{"compound": "β-Si₃N₄ (0001) surface without adsorbates", "system": "surface N atom (bonded to Si, and to S of the adsorbate; 1.1 Å above the adsorbate-free surface's top heavy atom; one of 2 alike) beside reacted SF6 (split into F2S (on N) and 4 × F (on Si)), coverage 0.67 × 10¹⁴ cm⁻²", "method": "PBEsol ΔSCF on r2SCAN+rVV10 geometries", "remark": "its lab check passed, but had no case like this; the surface is metastable, as it has a lower form; other products may be lower", "N 1s BE (vs. E_vac of the adsorbate-free surface, one-point calibration to experiment) [eV]": 404.06, "N 1s core-level shift with respect to the substrate line [eV]": 1.24}